First-principles data

When the AuCuSn2(10-10) surface (P-3m1, no. 164) (3.7 Å film) is calculated with PBE, the mean distance to the nearest neighbour is 2.662 Å, the distance between the film's outermost nuclei is 1.913 Å and the shortest distance between two atoms is 2.661 Å.